Crystal & Space group & Theory & Remark & BeTe–BeSe mixing energy (F-43m endmembers as reference) [meV/atom] \\
\hline
Be$_2$TeSe & P-4m2 & WC & doubtful: it includes the strain energy of another functional's geometry & 37.37 \\